Computed values

MoWS2Se2 (space group P-6m2, no. 187) by MACE-MPA-0 (machine-learned potential) (remark: doubtful: it includes the strain energy of another functional's geometry) => formation energy -0.67 eV per atom
ordered Ge0.5Si0.5O2 (space group P-6m2, no. 187) by PBEsol => formation energy -2.11 eV per atom
quartz-type GaPO4 by r²SCAN (remark: doubtful: it includes the strain energy of another functional's geometry) => formation energy -2.30 eV per atom [experimental value: formation enthalpy -1413 kJ/mol (trigonal)]
Co-Pd compound Co2Pd (space group I4/mcm, no. 140) by PBEsol => formation energy 0.48 eV per atom